PBEsol+U predicts that a Sn atom occupying an I lattice site (Sn_{I}) (site 2 of 2) in a sheet of I4InLiO12 (1 of 8 replaced) (remark: doubtful) has an ionization potential (IP) of 6.79 eV.
HSEsol gives the (010) surface of ZnTe (Pmmn) (13.2 Å film) an ionization potential (IP) of 5.62 eV. In experiments on ZnTe (cubic), the ionisation energy is 5.76 eV (298 K, photoelectric threshold).
HSE06+D3(BJ) predicts that a nanosheet of rhombohedral arsenic (2 monolayers) has an ionization potential (IP) of 5.37 eV.
HSE06 gives the triclinic potassium tribromide(010) surface (P-1) (film 12.3 angstroms in thickness) an ionization potential (IP) of 6.48 eV.
r²SCAN predicts that the beta-lanthanum disulfide(100) surface (film 4.0 angstroms in thickness) has an ionization potential (IP) of 6.26 eV.
r²SCAN predicts that the rhombohedral thorium nitride fluoride(10-10) surface (R-3m) (film 4.6 angstroms in thickness) has an ionization potential (IP) of 3.71 eV.
rev-vdW-DF2 predicts that the trigonal Br6CdSbTl(11-20) surface (P312) (film 10.7 angstroms in thickness) has an ionization potential (IP) of 6.79 eV.
r2SCAN+SOC predicts that the (11-20) surface of InBP2 (P3m1) (3.6 Å film) has an ionization potential (IP) of 5.40 eV.